Computed values

[PBEsol at r2SCAN's lattice] monoclinic zirconium oxide, nearest-neighbor C_O–Y_Zr pair, defect charge 0, O site with CN = 3, C1 point symmetry: d(C–O) at the defect = 1.426 Å
[r2SCAN+rVV10] bare Pt(111), C atom (in C12H9Co2O6; bonded to O and Co, and to Pt of the surface; one of 4 alike) of reacted dicobalt hexacarbonyl tert-butylacetylene (split into C12H9Co2O6 (on Pt) and H (on Pt)), coverage 0.94 per nm² (remark: other products may be lower): length of the C–O bond = 1.17 Å, length of the C–Co bond = 1.88 Å, C–Pt bond length to the surface = 1.99 Å, vertical position with respect to the top non-H surface atom prior to adsorption = 2.1 Å
[HSE06 at r2SCAN's lattice] hafnium dioxide (HfO2) in Pca21, nearest-neighbor C_O–V_O pair, net charge +3, O site (CN = 3) + O site (CN = 4), symmetry C1: d(C–O) at the defect = 1.396 Å
[r2SCAN+rVV10] pristine aluminum (111) substrate, C atom (in CO; bonded to O, and to Al of the surface) of reacted CO2 (split into O (on Al) and CO (on Al)), adsorbate coverage of 0.91 per nm² (remark: other products may be lower): length of the C–O bond = 1.14 Å, C–Al bond length to the surface = 2.04 Å, vertical position with respect to the top non-H surface atom prior to adsorption = 2.2 Å
[r2SCAN+rVV10] bare a-Al2O3, C atom (bonded to O, and to Al of the surface) of intact adsorbed CO, adsorbate coverage of 0.90 per nm² (remark: one small patch, and a learned potential made the glass): length of the C–O bond = 1.12 Å, C–Al bond length to the surface = 2.14 Å, vertical position with respect to the top non-H surface atom prior to adsorption = 1.6 Å
[r2SCAN+rVV10] clean Cu2O(111), C atom (bonded to O and 2 C, and to O of the surface) of intact adsorbed hexafluoroacetylacetone (enol), adsorbate coverage of 0.81 per nm² (remark: another termination may be more stable; the surface is metastable, as it has a lower form; includes a rearrangement of the slab; at best metastable, as a reacted form is lower): length of the C–O bond = 1.37 Å, lower end of the C–C bond-length range = 1.53 Å, upper end of the C–C bond-length range = 1.55 Å, C–O bond length to the surface = 1.49 Å, vertical position with respect to the top non-H surface atom prior to adsorption = 1.2 Å